According to r²SCAN+rVV10, bis(cyclopentadienyl)ruthenium adsorbed on ruthenium (0001) surface with an ordered (2×2) oxygen adlayer in hcp hollows at 1/4 monolayer coverage (surface cell area 1.01 nm²) (remark: not checked against measurements) has an energy of molecular adsorption, with negative values meaning bound of -1.11 eV.